Calculated properties

Within harmonic transition-state theory on RPBE//rev-vdW-DF2, CH3(ad) → CH2(ad) + H(ad) on CoAl(110) (Al/Co-terminated) with CH3 precoverage 7.7 nm⁻² (slab cell with a surface area of 0.91 nm²) (remark: the program warned about an electronic state) is found to have a decadic logarithm of the forward rate coefficient in s⁻¹ at 200 °C of 8.1, a decadic logarithm of the forward rate coefficient in s⁻¹ at 300 °C of 9.0 and a decadic logarithm of the forward rate coefficient in s⁻¹ at 400 °C of 9.6.
the reaction Ru(Me-amd)2(CO)2* → Ru(CH3NC(CH3)NCH2)(Me-amd)(CO)2* + H* on Ru(0001) precovered with 5.0 CH3 per nm² (1.59 nm² cell, Me-amd: N,N'-dimethylacetamidinate) was studied in harmonic transition-state theory on optB88-vdW//rev-vdW-DF2 (remark: the same calculation in rev-vdW-DF2 missed its lab check on clean surfaces' barriers; may be too fast, as any rise to the separated fragments isn't counted), where its decadic logarithm of the forward rate coefficient in s⁻¹ at 200 °C equals 7.8, its decadic logarithm of the forward rate coefficient in s⁻¹ at 300 °C equals 8.8 and its decadic logarithm of the forward rate coefficient in s⁻¹ at 400 °C equals 9.6.